Q: What does TASK give for an O vacancy near the interface of HfO2 on SiO2 on Si(001) (a-SiO2, 1.7 Å from interface 3, the 2nd SiO2/HfO2 interface, site with 2 Si neighbours) (remark: one site in one model; shallow levels aren't counted)?
A: The most stable charge state over the full Si bandgap is 0.00 e.

Q: What does optB88-vdW//rev-vdW-DF2 give for the reaction Ti(cyclo[CCHCHCHCH])(Cp)* → Ti(Cp)* + cyclo[CCHCHCHCH]* on N/Ti-terminated TiN(100) (remark: the same calculation in rev-vdW-DF2 missed its lab check)?
A: The activation barrier relative to the adsorbed reactant is 1.63 eV.

Task: estimate the r2SCAN+rVV10 on rev-vdW-DF2 geometries result for an ordered monolayer of the phosphonic acid C6H2F5O3P (R-PO(OH)2 → RPO3H* + ½ H2, R = pentafluorophenyl) on adsorbate-free NiAl(110) (Γ = 2.89 molecules nm⁻², 1/cell) (remark: this kind of calculation missed its lab check; such changes were mostly too negative).
Answer: work function shift relative to the uncoated surface -0.51 eV

Task: estimate the G0W0@ωB97X-D3(BJ)//ωB97X-D3(BJ) result for gaseous MoO2Cl(OiPr) (name: chloro(isopropoxo)dioxomolybdenum) (remark: not checked against measurements).
Answer: binding energy of occupied level 13, counted from the highest, with levels of like energy grouped 14.9 eV, binding energy of occupied level 14, counted from the highest, with levels of like energy grouped 15.8 eV, binding energy of occupied level 15, counted from the highest, with levels of like energy grouped 16.5 eV, binding energy of occupied level 16, counted from the highest, with levels of like energy grouped 17.3 eV, binding energy of occupied level 17, counted from the highest, with levels of like energy grouped 20.3 eV and binding energy of occupied level 18, counted from the highest, with levels of like energy grouped 23.3 eV

Task: estimate the r²SCAN result for an H that isn't a hydroxyl's at an O vacancy holding one H (charge 0; with one electron trapped on metals) in amorphous Ga-Zn oxide (Ga:Zn = 1:1) (remark: not checked against measurements; a learned potential made the glass; such forms are almost never the stable ones; some sites may ionize in a larger cell; some sites aren't minima in HSE06).
Answer: isotropic part of the hydrogen-1 hyperfine tensor averaged over 33 sites 66 MHz, lowest isotropic hyperfine constant of ¹H across 33 sites -29 MHz, highest isotropic hyperfine constant a_iso of ¹H across 33 sites 267 MHz, 1σ(A_iso) for ¹H over 33 sites 66 MHz, isotropic ¹H hfcc, average of the 3 sites where it's bound to 1 Ga 68 MHz and isotropic ¹H hfcc, average of the 9 sites where it's bound to 2 Ga 66 MHz

Q: What does ωB97M-V//ωB97X-D3(BJ) give for the gas-phase dissociation Te(NH2)(NEt2)⁻ → Te(NEt2) + NH2⁻ (remark: not checked against measurements)?
A: The reaction energy for dissociation at 0 K is 1.83 eV.

Q: What does ωB97M-V//ωB97X-D3(BJ) give for gaseous P(NH2)(OtBu)2 (name: aminobis(tert-butoxy)phosphine)?
A: The O 2p character of the vertically ionized orbital is 34 %, the P 3p character of the vertically ionized orbital is 31 %, the P 3s character of the vertically ionized orbital is 16 %, the C 2p character of the vertically ionized orbital is 7 % and the root-mean-square radius of the orbital emptied on vertical ionisation is 1.8 angstrom.

Q: What does DD-PBE0 give for interstitial chlorine in amorphous In2O3 (mean over sites, E_F = E_CBM, vs. ½Cl2) (remark: a learned potential made the glass; not checked against measurements)?
A: The formation energy of the defect in the -1 charge state is -0.55 eV.

Q: What does PBEsol give for Hf0.5Zr0.5O2:Ga (Pca2₁, 12.5% cation-site substitution, 3.12% of O sites vacant for charge balance) ((111) film, +2% biaxial strain, one Hf14Zr14Ga4O62 SQS, lowest-barrier unconstrained switching path found, 32 f.u.) (remark: not checked against measurements; the polar phase is strongly distorted)?
A: The activation barrier for ferroelectric switching is 52.8 meV per formula unit.

Task: estimate the ωB97M-V/SMD//B3LYP-D4 result for the O–O-preserving pathway for Zr–N cleavage by H2O2(aq) in a ZrF3-NH2 cluster representing the oxidized surface of zirconium nitride (3 additional explicit H₂O, etchant at 1 mol L⁻¹, path starting with binding of the new group at the metal center) (remark: this method missed its lab check; the change with temperature is unreliable; the metal has fewer neighbors than in many solids, so may react far more easily than its film; the metal may hold too few waters; ωB97M-V's barriers on metals are below measured ones).
Answer: maximum Gibbs energy rise from the reactants or any minimum to a later transition state at 80 °C 47.9 kJ mol⁻¹ and log10 of the pseudo-first-order Eyring rate constant per bond in s⁻¹ at 80 °C and 1 mol/L etchant 5.8

Task: estimate the HSE06 result for a vanadium-on-silicon substitution adjacent to a missing carbon atom in 4H-silicon carbide (4H polytype, charge 0, spin 1/2, on the hexagonal site of C and the hexagonal site of Si, about Cs symmetry, nucleus: Si with 3 C at 1.88 to 1.93 Å, 2.72 Å from the atom with the most spin) (remark: the isotropic part lacks core polarization).
Answer: ²⁹Si A-tensor principal component of least magnitude 208 MHz, ²⁹Si principal hyperfine coupling constant (intermediate in magnitude) 208 MHz and ²⁹Si HF tensor principal value A_ii (largest in magnitude) 278 MHz

Q: What does PBE0-D3(BJ) on r2SCAN+rVV10 geometries give for the reaction Ga-O + CH3OH → Ga-OCH3 + H-O of one molecule with one Ga-O bond in vitreous InGaZnO4 (single site chosen for a low-energy product: bond length 1.84 Å, Ga under attack bound to 4 O, departing O bound to 2 Ga and 1 Zn with angles of 111° and 123° to that bond) (remark: barely checked against measurements; a learned potential made the glass; other bonds change too; probably about 0.2 eV too low, to judge by coupled cluster on molecules; the search is unsure in glasses with a metal; includes the molecule's move from another atom, where it may react more easily)?
A: The reaction barrier measured from the molecule's most stable state beside the bond is 0.86 eV.

Q: What does ωB97M-V//ωB97X-D3(BJ) give for the reaction of Si(CH3)4 with CH3OH to form Si(CH3)3(OCH3) and CH4 in the gas phase (remark: this method missed its lab check on activation energies)?
A: The ΔH‡(298 K) relative to separated reactants on the singlet surface is 185.0 kJ mol⁻¹.

Q: What does HSE06 give for an iridium interstitial defect in alpha-quartz silica (charge +2, spin 1/2, about C1 symmetry, nucleus: O with 2 Si at 1.68 to 1.69 Å and 1 Ir at 2.07 Å, 2.07 Å from the atom with the most spin)?
A: The smallest-magnitude principal value of the ¹⁷O hyperfine tensor is -2.47 MHz, the principal component of A(¹⁷O) with the second-largest magnitude is -2.88 MHz, the largest-magnitude principal value of the ¹⁷O hyperfine tensor is -6.84 MHz and the core spin-polarisation contribution to A_iso(¹⁷O) is 0.30 MHz.

Q: What does LAK on r2SCAN geometries give for an O atom (bonded to 2 In and 1 Zn; to 3 In and 1 Zn without the defect; 2.66 Å from the defect) at an O vacancy (charge +2; the missing O was bonded to 1 In, 1 Ga and 2 Zn; nearest metals Ga at 2.1 Å, Zn at 2.4 Å, In at 2.6 Å, Zn at 2.8 Å and In at 3.1 Å) in amorphous indium gallium zinc oxide with an atomic ratio of In:Ga:Zn = 2:1:2 (remark: such values missed their lab check; a learned potential made the glass; includes a lasting rearrangement of the glass)?
A: The ¹⁷O quadrupole coupling C_Q (eQV_zz/h) is 3.89 MHz.

Q: What does TASK on r2SCAN geometries give for SnO2 (P42/mnm) with I on 3.12% of the O sites (1.7×10²¹ cm⁻³) (periodic array of neutral dopants, at the undoped r2SCAN lattice, site symmetry m, no spin-orbit coupling) (remark: not checked against measurements; the host is distorted throughout the cell; another form is close in energy, and other methods may prefer it)?
A: The Fermi velocity relative to that of the undoped band, corrected for supercell zone folding is 0.92, the unfolded spectral weight at the Fermi wave vector k_F is 88 %, the fraction of the band's weight on iodine at the Fermi surface is 3.3 % and the projected weight of the undoped band on the atom to be replaced, at the Fermi surface is 1.5 %.